InGaZnO₄ in a low-density amorphous state at 5.53 g/cm³, O atom (bonded to 1 In and 2 Zn; 3.52 Å from the defect) at interstitial H (charge -1; as a hydroxyl; nearest metals Zn at 2.4 Å, Zn at 2.5 Å, Zn at 2.7 Å, In at 3.2 Å and Ga at 3.3 Å) by HSE06 on r²SCAN geometries (remark: such values missed their lab check; a learned potential made the glass; it may ionize in a larger cell; metals trap two of the electrons, and in HSE06 such forms are almost never as stable as charge +1; includes a lasting rearrangement of the glass) → ¹⁷O quadrupole coupling constant (C_Q) 5.80 MHz